DFT results

crystal & case & method & remark & result \\
\hline
bare α-Al2O3 (0001) substrate & Al atom (bonded to O and 2 C, and to 3 O of the surface) of intact adsorbed AlMe2(OiPr), coverage 0.73 per nm² & r2SCAN ΔSCF on r2SCAN+rVV10 geometries & its lab check passed, but had no case like this; at best metastable, as a reacted form is lower & Al 2p3/2 binding energy shift relative to the substrate peak 1.24 eV; initial-state contribution to the Al 2p3/2 core-level shift relative to the substrate peak 1.27 eV; final-state component of the Al 2p3/2 CLS (referenced to the substrate line) -0.03 eV \\
bare, unpassivated (110) RuAl & surface Al atom (bonded to 6 Ru and 4 Al, and to 2 C and Ru of the adsorbate; 0.1 Å below the adsorbate-free surface's top heavy atom) beside reacted tricarbonyl(2,3-dimethylbutadiene)ruthenium (split into C8H10O2Ru (on Al and Ru) and CO (on Ru)), coverage 1.00 per nm² & PBEsol ΔSCF on r2SCAN+rVV10 geometries & its lab check passed, but had no case like this; other products may be lower & Al 2p3/2 binding energy shift relative to the substrate peak 0.61 eV \\
bare, unpassivated (10-10) AlN & surface Al atom (bonded to 3 N, and to Cl of the adsorbate; 0.1 Å below the adsorbate-free surface's top heavy atom) beside reacted BCl3 (split into BCl2 (on Al and N) and Cl (on Al)), coverage 1.08 per nm² & r2SCAN ΔSCF on r2SCAN+rVV10 geometries & its lab check passed, but had no case like this; other products may be lower & Al 2p3/2 binding energy shift relative to the substrate peak 1.79 eV; initial-state contribution to the Al 2p3/2 core-level shift relative to the substrate peak 1.69 eV; final-state component of the Al 2p3/2 CLS (referenced to the substrate line) 0.10 eV \\
bare, unpassivated (110) NiAl & surface Al atom (bonded to 6 Ni and 4 Al, and to F of the adsorbate; 0.1 Å above the adsorbate-free surface's top heavy atom) beside intact adsorbed SiMe3F, coverage 1.08 per nm² & RPBE ΔSCF on r2SCAN+rVV10 geometries & its lab check passed, but had no case like this & Al 2p3/2 binding energy shift relative to the substrate peak 0.42 eV \\